Simulation summary

When rhombohedral Ti2AlN (R3m, No. 160) is calculated with SevenNet-l3i5 (machine-learned potential), the V/N is 13.3 Å³ per atom.